Computed values

We ran r2SCAN + Boltzmann transport with a constant mean free path on trigonal Cu2YLiP2 (space group P-3m1, trigonal) (r2SCAN lattice parameters and atomic positions) (remark: this method missed its lab check; the bands' parts of the mean Hall coefficient nearly cancel, so unequal scattering could change even its sign) and found that its 295 K Hall concentration (unsigned, from the mean Hall coefficient) is 0.352 ×10²² cm⁻³ and its Hall mobility μH at 295 K per nanometer of mean free path is 1.95 cm²/Vs. When Fe on Al's site in zinc-blende AlAs (space group F-43m) (charge -1, 4 unpaired electrons, no free-carrier scattering, 1e20 defects/cm³) is calculated with r2SCAN + T-matrix and Boltzmann transport (remark: this method missed its lab check on dopants that give free carriers; the defect's scattering is probably a little low; leaves out scattering by the defect's spin or reorientation), the mean inverse phonon lifetime at 0.5 THz from defect-induced force-constant changes alone is 0.010 ns⁻¹, the mean inverse phonon lifetime at 1 THz from defect-induced force-constant changes alone is 0.18 ns⁻¹, the mean inverse phonon lifetime at 1.5 THz from defect-induced force-constant changes alone is 1.2 ns⁻¹, the mean inverse phonon lifetime at 2 THz from defect-induced force-constant changes alone is 6.4 ns⁻¹, the mean inverse phonon lifetime at 3 THz from defect-induced force-constant changes alone is 51 ns⁻¹ and the mean inverse phonon lifetime at 4 THz from defect-induced force-constant changes alone is 35 ns⁻¹. We ran CCSD(T)//ωB97X-D3(BJ) on the electron-attachment-induced cleavage of vapor-phase CrCl3 into neutral CrCl2 and the atomic chlorine anion (remark: not checked against measurements; some of this molecule's thresholds have a large triples correction) and found that its thermochemical threshold at 0 K is -0.59 eV. We ran r2SCAN with HSE06 band edges on a substitutional tellurium dopant (TeGe) in Ge-I (best-case growth conditions for incorporation, μ_Te = -0.13 eV and μ_Ge = 0 eV with the elemental standard states as zero) (remark: an unsure finite-size correction; the defect may not keep this charge in a larger cell; not checked against measurements) and found that its E_f(q = -1, EF = E_VBM) is 3.63 eV. We ran DFT (LDA) on polar orthorhombic (Pca21) Hf0.25Zr0.75O2 with Ce on 3.12% of the cation sites (zero stress, single Zr24Hf7CeO64 SQS, homogeneous polarization switching via Pbcm, O ions crossing the cation planes) (remark: not checked against measurements) and found that its polarisation switching barrier is 137.6 meV per formula unit, its end-point energy difference of the switching path (final minus initial) at fixed dopant arrangement is -0.2 meV per formula unit and its ferroelectric polarization Ps along c, half of the total reversal 2P_s is 67.2 μC/cm². We ran DFT (r2SCAN) on polar orthorhombic (Pca21) Hf0.5Zr0.5O2 with Sc on 6.25% of the cation sites and compensating vacancies on 1.56% of the O sites ((111) thin film, in-plane biaxial strain +1%, one Hf15Zr15Sc2O63 quasirandom supercell, homogeneous ferroelectric switching along the polar/spacer layer-exchange path) (remark: not checked against measurements) and found that its polarisation switching barrier is 44.7 meV per formula unit, its end-point energy difference of the switching path (final minus initial) at fixed dopant arrangement is 8.1 meV per formula unit and its ferroelectric polarization Ps along c, half of the total reversal 2P_s is 45.7 μC/cm². We ran r2SCAN+rVV10 on one Kr atom in AlN glass (remark: not checked against measurements; a learned potential made the glass) and found that its solution energy at the most stable site (relative to the free gas, negative if bound, median of 5 cells) is 3.65 eV and its ZPE-corrected solution energy at the most stable site (relative to the free gas, negative if bound, median of 5 cells) is 3.68 eV. When an unsupported (111) nanosheet comprising 5 cationic layers of orthorhombic Pca21-HfO2 (polar axis along c, 1 H2O adsorbed on each surface and 1 H⁺ transferred from the positive to the negative surface per 45 Å² cell) is calculated with one-shot HSE06 on r2SCAN+rVV10 orbitals and geometries (remark: not checked against measurements; sensitive to the arrangement of H; the k-mesh can miss a band edge), the ionization potential E_vac − E_VBM at the positively polarized surface is 7.29 eV, the VBM depth below the vacuum level of the negative polar face is 6.64 eV, the EA (positive polar face) is 1.59 eV, the P− surface electron affinity is 0.95 eV and the calculated band-gap energy (counting any surface states) is 5.69 eV. We ran PBE0-D3(BJ)//ωB97X-D3(BJ) on H⁻ formation from gas-phase PtH by electron attachment with loss of atomic Pt (remark: not checked against measurements; a ground state's spin is unsure) and found that its thermochemical threshold at 0 K is 2.80 eV. We ran DFT (r2SCAN) on a Zn atom (neighbours O at 1.90, 2.00, 2.01, 2.10 and 2.49 Å; nearest metal Zn at 2.77 Å; 4.0 Å from the defect) at an O vacancy (charge +1; the missing O was bonded to 2 Ga and 1 Zn; nearest metals Ga at 1.6 Å, Zn at 1.8 Å, Ga at 2.0 Å, Ga at 3.3 Å and Ga at 3.4 Å) in a-In–Ga–Zn–O with cation ratio In:Ga:Zn = 1:1:4 (remark: not checked against measurements; a learned potential made the glass; it may ionize in a larger cell; the isotropic part lacks core polarization; this form is never the stable one in HSE06) and found that its isotropic HFCC of ⁶⁷Zn is 23.5 MHz, its smallest-magnitude principal value of the ⁶⁷Zn hyperfine tensor is 22.7 MHz, its intermediate-magnitude ⁶⁷Zn A-tensor principal component is 22.9 MHz and its zinc-67 principal hyperfine parameter A of largest magnitude is 24.8 MHz. We ran r2SCAN on r2SCAN+rVV10 geometries on an F atom (bonded to S; F-S 1.66 Å; one of 2 alike) of gaseous sulfur tetrafluoride (SF4) (single molecule in vacuum) and found that its ground-state Bader charge of F is -0.65 e and its Bader atomic charge q(F) in the core-hole final state, hole charge counted is 0.06 e. When a C atom (in C2H5; bonded to 3 H and C) of reacted AlEt3 (split into C4H10Al (on O) and C2H5 (on Ga)) on amorphous InGaZnO4 with 6.9 OH per nm² (coverage 0.86 per nm²) is calculated with r2SCAN on r2SCAN+rVV10 geometries (remark: one small patch, and a learned potential made the glass; the surface is metastable, as it has a lower form; other products may be lower), the ground-state Bader charge of C is 0.02 e, the Bader atomic charge q(C) in the core-hole final state, hole charge counted is -1.09 e and the Bader electron gain ΔN of the adsorbate in response to core ionization (overestimates the transferred charge) is 0.19. When ferroelectric orthorhombic (Pca2_1) HfO2(111) sandwiched between short-circuited Si-terminated NiSi2(111) electrodes (6 cation planes thick, fluorite-type NiSi2 strained to fit the film, abrupt single-domain model, polarization counted from cubic fluorite, planes counted from the interface that the polarization points away from) is calculated with r2SCAN+rVV10 (remark: not checked against measurements; the electrode is strained by up to 6.5%), the local density of states at the Fermi energy in cation plane 1 is 0.028 per eV per cation, the local density of states at the Fermi energy in cation plane 2 is 0.0025 per eV per cation, the local density of states at the Fermi energy in cation plane 3 is 0.00013 per eV per cation, the local density of states at the Fermi energy in cation plane 4 is 0.00021 per eV per cation, the local density of states at the Fermi energy in cation plane 5 is 0.0042 per eV per cation and the local density of states at the Fermi energy in cation plane 6 is 0.067 per eV per cation. When gaseous GeHF2Cl (name: chlorodifluorogermane) is calculated with r2SCAN-D4//ωB97X-D3(BJ) (remark: not checked against measurements), the ionization energy (adiabatic) is 11.95 eV, the adiabatic electron affinity is 1.13 eV and the vertical detachment energy (VDE) of the anion is 3.16 eV. When the reaction Ti-O + H2O → Ti-OH + H-O of one molecule with one Ti-O bond in amorphous TiSi2O6 (at one 1.79 Å bond picked as typical, with the attacked Ti bonded to 4 O, and the leaving O to 1 Si and 1 Ti at an angle of 165° to the bond) is calculated with PBE0-D3(BJ) on r2SCAN+rVV10 geometries (remark: a learned potential made the glass), the calculated band gap at Γ of the host cell before the molecule is added is 5.76 eV and the calculated zone-center band gap of the supercell with the intact molecule next to the reaction site is 5.85 eV. When the vacancy-tin pair (VSi–SnSi) in α-quartz SiO2 (space group P3221, trigonal) (charge 0, atom: Sn with 4 O at 1.91 to 2.02 Å, part of the defect) is calculated with r2SCAN ΔSCF (remark: such values missed their lab check, which had only other elements), the Sn 3d core-level binding energy shift relative to substitutional Sn on the Si site in charge state 0 is 0.16 eV, the initial-state contribution to the Sn 3d core-level shift relative to substitutional Sn on the Si site in charge state 0 is 0.45 eV and the core-hole screening contribution to the Sn 3d binding-energy shift with respect to substitutional Sn_Si with charge 0 is -0.29 eV.